{"compound": "hexagonal MoWC₂", "space_group": "P6₃/mmc", "method": "RPA@r²SCAN", "E_form [eV per atom]": -0.07}
{"compound": "tetragonal Sr₂FeO₂F₂", "space_group": "I4/mmm", "method": "PBEsol", "lowest Γ-point phonon frequency excluding acoustic modes (imaginary reported as negative) [cm⁻¹]": 119.4}
{"compound": "orthorhombic Sr₂InSi", "space_group": "Amm2", "method": "HSEsol", "density of electronic states g(E) within roughly 0.2 eV on either side of the Fermi level [states/eV per atom]": 0.249, "average Fermi velocity [10⁵ m/s]": 5.153, "shear modulus (VRH average) [GPa]": 29.40, "VRH Young's modulus [GPa]": 70.46, "Poisson's ratio (Hill)": 0.198, "longitudinal acoustic velocity (polycrystalline average) [km s⁻¹]": 4.292}
{"compound": "orthorhombic BaInZn₂Ge", "space_group": "Imm2", "method": "SevenNet-l3i5 (machine-learned potential)", "lowest Γ-point phonon frequency excluding acoustic modes (imaginary reported as negative) [cm⁻¹]": 40.04}
{"compound": "triclinic Rb₂Na₂ZrS₃Se", "space_group": "P1", "method": "SCAN", "remark": "doubtful: it includes the strain energy of another functional's geometry", "E_form [eV per atom]": -1.52}
{"compound": "rhombohedral Ge₃Si₁₁", "space_group": "R3m", "system": "[11̄00] axis strained by +2.4%, remaining dimensions unchanged", "method": "PBEsol", "computed VBM–CBM gap [eV]": 0.33}
{"compound": "rhombohedral Al₅N₂PAs₂", "space_group": "R3m", "method": "HSE06", "E_form [eV per atom]": -0.57}
{"compound": "wurtzite-derived Mg₂SbN₃", "space_group": "Cmc2₁", "system": "-1.6% axial strain in the [001] direction", "method": "PBEsol", "computed VBM–CBM gap [eV]": 1.37}
{"compound": "BaLaCoO4", "space_group": "I4mm", "method": "r2SCAN", "remark": "without LO-TO splitting", "ω_max(Γ) [cm⁻¹]": 603}
{"compound": "tetragonal Si₅CGe₄", "space_group": "I4̄m2", "method": "PBEsol", "density of electronic states g(E) within roughly 0.2 eV on either side of the Fermi level [states/eV per atom]": 0.087}
{"compound": "Rb6Te2SeS", "space_group": "P3", "method": "PBEsol", "Debye temperature from elastic constants [K]": 146.6}
{"compound": "cubic HfTiIr₆", "space_group": "Fm3̄m", "method": "r2SCAN", "crystallographic density Dx [g/cm3]": 19.33, "mean nearest-neighbour distance [angstrom]": 2.757, "unit-cell edge length a [angstrom]": 7.797, "average distance from Ti to its 12 nearest neighbors [angstrom]": 2.757, "average distance from Hf to its 12 nearest neighbors [angstrom]": 2.757}